Calculated properties

When the gas-phase ligand exchange ZrCl4 + Al(N(CH3)2)3 → Zr(N(CH3)2)Cl3 + Al(N(CH3)2)2Cl is calculated with ωB97X-D3(BJ), the Zr–Cl bond distance (reacting bond, first reactant) is 2.31 Å, the first-reactant Mayer bond order for the Zr–Cl bond that undergoes reaction is 1.12, the Zr partial charge in the first reactant (Hirshfeld scheme) is 0.63 e, the length of the reacting Al–N bond in the second reactant is 1.78 Å, the BO_Mayer(Al–N) of the reacting bond in reactant 2 is 1.11 and the Hirshfeld atomic charge q(Al) in the second reactant is 0.58 e.